Simulation summary

amorphous InGaZnO4 (cooled at 3 K/ps), O atom (bonded to 1 In, 1 Ga and 2 Zn; 3.71 Å from the defect) at an O vacancy holding one H (charge -1; as H on metal; the missing O was bonded to 1 In, 1 Ga and 2 Zn; nearest metals Zn at 1.6 Å, Zn at 1.9 Å, Ga at 2.2 Å, In at 2.6 Å and Ga at 3.0 Å) / HSE06 on r²SCAN geometries (remark: such values missed their lab check; a learned potential made the glass; metals trap two of the electrons, and in HSE06 such forms are almost never as stable as charge +1) / nuclear quadrupole coupling constant C_Q of ¹⁷O: -4.14 MHz